formula, space group, case, functional, remark, result
interstitial P at the Σ7 (321)[-111] symmetric tilt grain boundary in bcc W, -, "one P atom per 0.38 nm² of boundary, pulled along its normal at 0 K with the lateral lattice held, 60-site bicrystal 5.5 Å across at its narrowest with boundaries 13 Å apart", DFT-PBEsol, not checked against measurements; usually a few % past an instability, theoretical strength σ_th (maximum normal stress in tension) 31.2 GPa
Cl at the Σ9 (114)[1-10] symmetric tilt grain boundary in fcc Cu, -, "substituting for Cu, 3.69 solute atoms per nm²", r2SCAN + Landauer transport, this method missed its lab check on pure metals' clean boundaries; a lower structure may exist; the solute changed the boundary's structure; may not be converged; the boundary changed form in its last relaxation, Δγ_GB (specific resistance change from the clean GB) 0.331 fΩ m²; RA product 0.449 fΩ m²; electron reflection coefficient R (mean) 33.7 %; Landauer conductance per unit cross-sectional area 0.7510 ×10¹⁵ S/m²
asymmetric 40° grain boundary (8 -5 2)/(1 -3 1) in L10 TiAl, -, -, PBEsol + Landauer transport, "the same calculation in r2SCAN missed its lab check on pure metals' clean boundaries; a form of nearly equal energy has another resistance; without spin, though a magnetic state lies lower", RA product 1.68 fΩ m²; electron reflection coefficient R (mean) 59.7 %; Landauer conductance per unit cross-sectional area 0.3548 ×10¹⁵ S/m²
an isolated pair of neutral I and Xe atoms, -, "lowest electronic state found, spin-unrestricted", scalar-relativistic r2SCAN, -, expectation value of S² at a separation of 0.35 Å 0.75; expectation value of S² at a separation of 0.4 Å 0.75; expectation value of S² at a separation of 0.45 Å 0.75; expectation value of S² at a separation of 0.5 Å 0.75; expectation value of S² at a separation of 0.6 Å 1.75; expectation value of S² at a separation of 0.7 Å 0.76
low-density a-InGaZnO₄ (ρ = 4.75 g/cm³), -, "O atom (bonded to 2 In and 1 Ga; to 1 In, 1 Ga and 1 Zn without the defect; 2.96 Å from the defect) at interstitial H (charge -1; as H on metal; nearest metals Ga at 1.5 Å and In at 3.3 Å)", HSE06 on r2SCAN geometries, such values missed their lab check; a learned potential made the glass; usually not the lowest form at this charge, ¹⁷O quadrupole coupling C_Q (eQV_zz/h) 3.89 MHz
amorphous InGaZn₄O₇ with an amorphous HfO₂ overlayer, -, "O vacancy with added F (charge +1; 0.3 Å into the amorphous InGaZn4O7 from the interface; nearest its centre are F at 0.0 Å, Ga at 1.9 Å and Hf at 2.1 Å) in a stack", PBEsol on HSE06 geometries, atoms' shifts narrowly missed their lab check; one small model of the interface, "initial-state Hf 4f BE with the defect minus that without it, for one atom 3.4 Å from the defect center 0.21 eV"
rutile-type TiO₂–SnO₂ superlattice with (001) interfaces, -, "3 and 1 cation planes in turn, stress-free, space group Imma, the ideal rutile cell's axes a ≤ b", PBEsol on r2SCAN+rVV10 geometries, not checked against measurements, average BEC of Ti along a 5.90 e; mean Born effective charge Z*_bb of Ti 5.90 e; mean cc component of the Born effective charge tensor of Ti 7.02 e; average BEC of Sn along a 4.57 e; mean Born effective charge Z*_bb of Sn 4.57 e; mean cc component of the Born effective charge tensor of Sn 5.23 e
interstitial N₂ in amorphous Ga-Zn-O (Ga:Zn = 2:1), -, "at a site beside a void where it rests at charge 0 as an N2 molecule, with N bonded to no metal, and N bonded to Zn at 2.50 Å, Fermi level at the conduction band minimum, against N2 gas", DFT-r2SCAN, a learned potential made the glass; not checked against measurements; without dispersion; one site in one model, "E_form, charge state 0 0.68 eV"
O vacancy with 2 added H atoms near the amorphous Al₂O₃/amorphous InGaZnO₄ interface, -, 0.7 Å into the amorphous InGaZnO4 from interface 2, HISS, one site in one model; shallow levels aren't counted; the passivant doesn't stay bonded at the defect; its depth differs with its charge, lowest-formation-energy charge state with the Fermi level at the valence band edge of amorphous InGaZnO₄ 4 e; most stable charge state when E_F lies at the CBM of a-InGaZnO₄ 2 e
"S vacancy near the interface between amorphous SiO₂ and monolayer MoS₂, SiO₂ on top", -, "1.5 Å into the monolayer MoS2 from interface 2, at a site bonded to 3 Mo", HSE06+D3(BJ), one site in one model; the defect moves or rebonds away from this site; not converged with the cell's size; this method missed its lab check, "thermodynamic charge transition level ε(+1/0) relative to the valence band maximum of monolayer MoS₂ 0.19 eV; transition level below conduction band of monolayer MoS2 (+1/0) 1.93 eV; E_t − E_v (+1/0), a-SiO₂ 2.97 eV; thermodynamic transition level (+1/0), energy below the conduction band minimum of amorphous SiO₂ 4.51 eV"
dissociation of gas-phase SnS⁺ into Sn⁺ and S, -, -, ωB97M-V//ωB97X-D3(BJ), not checked against measurements, energy change on dissociation at 0 K 2.74 eV
otherwise clean Si(001)-2×1 under +3.0% in-plane strain, -, "reaction SiH2Cl* → SiH2* + Cl* (decomposition of an adsorbed fragment; the group's Cl moves to a surface Si atom that is three or more bonds from its site, and its Si atom bonds to a surface Si atom that is two bonds from its site) at the two atoms of one dimer (Si-SiH2Cl and Si-Cl), 2.51 nm² cell", r2SCAN+rVV10, not checked against measurements; a bare dimer is flat rather than buckled in some state; on this stretched face a flat dimer may be lower; the path was followed in a higher electronic state, "reaction energy, E(products) − E(reactants) -0.79 eV"
vacancy V_S in free-standing ML 2H-WS₂ (4% tensile biaxial strain), -, -, rev-vdW-DF2, -, q at E_F = E_VBM + E_g/2 0.00 e
orthorhombic (Pca2_1) Hf₀.₅Zr₀.₅O₂(001) ferroelectric capacitor with Mo(110) electrodes at zero bias, -, "8 cation planes thick, ordered alloy, bcc Mo strained to fit the film, abrupt single-domain model, polarization counted from cubic fluorite, with 1/2 F added for each outermost cation at its top interface, polarized toward the top interface, at the interface that the polarization points away from", r2SCAN+rVV10, not checked against measurements, areal density of contacts between oxygen in the film and molybdenum in the electrode 18.9 per nm²; minimum O(film)–Mo(electrode) interatomic distance d_min 2.06 Å; average length of interfacial contacts between O atoms of the film and Mo atoms of the electrode 2.18 Å; areal density of contacts between hafnium in the film and molybdenum in the electrode 12.6 per nm²; minimum Hf(film)–Mo(electrode) interatomic distance d_min 2.94 Å; average length of interfacial contacts between Hf atoms of the film and Mo atoms of the electrode 3.41 Å
wurtzite Al₀.₇₅Sc₀.₂₅N with Zn on 4.17% of the cation sites and O on 4.17% of the anion sites, -, "stress-free, one quasi-random Al34Sc12Zn2N46O2 cell, single domain", DFT-PBEsol, not checked against measurements, "piezoelectric coefficient e33 2.35 C/m2; piezoelectric coefficient e31 -0.72 C/m2; piezoelectric coefficient e15 -0.29 C/m2; effective piezoelectric stress coefficient e31,f of a clamped film -2.04 C/m2"
*Rh(CH₂CHCHCH) → *Rh + *CH₂CHCHCH on Rh(111), -, -, harmonic transition-state theory on RPBE//rev-vdW-DF2, -, "log10 of the forward rate constant in s⁻¹ at 200 °C 6.8; log10 of the forward rate constant in s⁻¹ at 300 °C 7.9; log10 of the forward rate constant in s⁻¹ at 400 °C 8.6; common logarithm of the rate constant of the back reaction in s⁻¹ per site, at 300 °C and unit coverages 9.7"
β-Si₃N₄(0001) with NH₂ and NH coverages of 6.0 and 6.0 nm⁻², -, "band of the antisymmetric N-H stretch of weakly hydrogen-bonded NH2 bonded to Si (the higher in wavenumber of 2 such; one mode per cell) at the reacting site after the step Mo(CO)6 → Mo(CO)5* + CO, 1.5 nm² cell", rev-vdW-DF2, not checked against measurements; the product may have lower forms, IR intensity per cell from the dynamic dipole normal to the surface 15 km/mol
TiSi, "Pnma, No. 62", "interstitial O diffusion, in the slowest direction, along [001]", r2SCAN+rVV10 + harmonic transition-state theory on rescaled r2SCAN geometries and vibrations, "not checked against measurements; most of the impurity would be trapped at vacancies, so a measured diffusivity would be lower", base-10 logarithm of the diffusivity D (m²/s) at 100 °C -24.3; base-10 logarithm of the diffusivity D (m²/s) at 400 °C -16.3; base-10 logarithm of the diffusivity D (m²/s) at 800 °C -12.6; diffusion activation energy Q (from the slope of the Arrhenius plot at 400 °C) 1.32 eV; log₁₀ of the diffusivity prefactor in m²/s at 400 °C -6.4
a-HfO₂ slab with 6.7 surface OH per nm², -, "H2 adsorbed on a full inhibitor layer of butanethiol (bound by BuSH + OH* → C4H9S* + H2O; 3.3 per nm²), 1.19 nm² cell", ωB97M-V//r2SCAN+rVV10, r2SCAN+rVV10 missed its lab check on layers' densities and losses; one patch of a glass that a learned potential made, "adsorption energy for molecular (undissociated) adsorption, negative if favourable -0.05 eV"
monoclinic ZrO2, P21/c, "In on Zr's site, in its lowest form at each charge", DD-r2SCAN, not checked against measurements, "min eig(P_ij), elastic dipole tensor, q = -1, E_F − E_VBM = 0 (positive for expansion) 2.1 eV; middle eigenvalue of the elastic dipole tensor, charge state -1, E_F at the valence band maximum (positive for lattice expansion) 2.1 eV; elastic dipole tensor, max. principal value (q = -1, E_F at VBM, > 0 for expansion) 6.6 eV"
4H-SiC, -, "Mn substituting for Si, 4H polytype, charge -1, spin 2, on the quasi-cubic site of Si, about Cs symmetry, nucleus: Si with 4 C at 1.83 to 1.90 Å, 3.09 Å from the atom with the most spin, mean of 2 alike, the lower in isotropic coupling's size of 2 such", PBEsol on HSE06 geometries, -, integrated spin magnetization in the atom's Voronoi volume 0.025 electrons
amorphous oxide of In and Zn in the atomic ratio 1:5, -, "O vacancy holding one H (charge 0; as H on metal; the missing O was bonded to 1 In and 2 Zn; nearest metals In at 1.7 Å, Zn at 2.2 Å, Zn at 2.5 Å, Zn at 2.6 Å and Zn at 3.1 Å)", LAK on r2SCAN geometries, not checked against measurements; a learned potential made the glass; this form is never the stable one in HSE06, "RMS field spread σ_B of the whole In, Ga and H EPR hyperfine pattern about its center of gravity 468.0 mT; residual In, Ga and H hyperfine-induced ESR width without the dominant nucleus (SD of the full spectrum about its centre) 2.2 mT; spin PR (fraction of the ~150-atom supercell) 0.043"
rutile TiO₂ with 2 Al_Ti and 1 V_O per 16-f.u. cell, -, "lowest arrangement found, (101) film strained 50% of the way to the lattice of SnO2, space group P1, the ideal rutile cell's axes", DFT (LDA), "not checked against measurements; the rutile cell can't hold a distortion that may lower it; for one orientation of the dopants; the cell is polar, so this may be a frozen ferroelectric's response; undoped rutile TiO2 comes out much too soft; includes local shifts around the defects", ionic polarization calculated from formal charges 8.8 μC cm⁻²
otherwise clean Si(001)-(2×1) with one subsurface P atom directly below the reaction site, -, "reaction SiH2* → SiH* + H* (decomposition of an adsorbed fragment; the group's H moves to a surface Si atom that is two bonds from its site) bridging the two atoms of one dimer (Si and Si), 2.36 nm² cell", r2SCAN+rVV10, -, H-Si bond length of the newly formed bond in the product 1.50 Å
"Ru(dmbd)(CO)₂* on a-TiO₂ (4.1 OH per nm²), formed via Ru(dmbd)(CO)₃ → Ru(dmbd)(CO)₂* + CO", -, "reaction Ru(dmbd)(CO)2* + H2 → RuH(CO)2(dmbd·H)* (and then RuC8H12O2 leaves to the gas), 1.46 nm² cell, gas at 10 Pa", transition-state theory on HSE06-D3(BJ)//r2SCAN+rVV10, not checked against measurements; a lower path may exist; an upper limit; one patch of a glass that a learned potential made; the saddle may be that of another motion, "lg(r_net / s⁻¹) per site, competing pathways excluded, T = 150 °C -3.1; lg(r_net / s⁻¹) per site, competing pathways excluded, T = 250 °C -1.4; lg(r_net / s⁻¹) per site, competing pathways excluded, T = 350 °C -0.3; lg(r_net / s⁻¹) per site, competing pathways excluded, T = 450 °C 0.6"
wurtzite GaN with Gd on 16.7% of the cation sites, -, "(0001) film at -3% biaxial strain, one quasi-random Ga40Gd8N48 cell", DFT (LDA), not checked against measurements, a-axis length 3.164 Å; unit-cell parameter c 5.349 Å
C_Se–V_Se complex with both defects in the same Se plane of free-standing monolayer 2H-WSe₂, -, -, DFT-HSE06, not checked against measurements, formation energy when neutral (from graphite and solid Se) 6.26 eV
Co(OH)₄(H₂O)₂⁻ (aq), -, "octahedral, singlet", B3LYP-D4/C-PCM with no outer waters, -, highest harmonic vibrational frequency 3807 cm^-1
an O vacancy near the interface of nitrided SiO2 on Si(001), -, "1.2 Å into the amorphous SiO2 from interface 1, total charge 0, reaction: Si-Si + H2 → Si-H + H-Si", DFT-r2SCAN, one path at one site in one model; not checked against measurements, E_TS − E_IS 2.33 eV; reverse barrier 2.14 eV; energy change of the reaction (products minus reactants) 0.19 eV
gas-phase dissociative ionization e⁻ + ZnCl2(NHMe2) → ZnCl2⁺ + HNMe2 + 2 e⁻, -, -, B2GP-PLYP-D3(BJ)//ωB97X-D3(BJ), not checked against measurements, thermochemical reaction threshold ΔE(0 K) 12.80 eV
generalized stacking fault at half of the 1/6[112̄] displacement on (111) in a random fcc Ag₀.₉₁₇Al₀.₀₈₃ alloy, -, without segregation, PBEsol on r2SCAN geometries, not checked against measurements, generalized stacking-fault energy γ_GSF 105 mJ/m²
α-quartz SiO₂, "P3₂21, No. 154", "oxygen–silicon divacancy, charge -1, spin 1/2, about C1 symmetry, nucleus: O with 1 Si at 1.60 Å, 2.43 Å from the atom with the most spin", DFT-HSE06, -, ¹⁷O A_iso -79.2 MHz; anisotropic part b of the ¹⁷O hyperfine interaction (A∥ = a_iso + 2b) -72.7 MHz; eQV_zz/h at the ¹⁷O nucleus -7.49 MHz; EFG asymmetry parameter η 0.61; integrated spin magnetization in the atom's Voronoi volume 0.471 electrons; s-projected spin magnetization within the atom's PAW sphere 0.013 electrons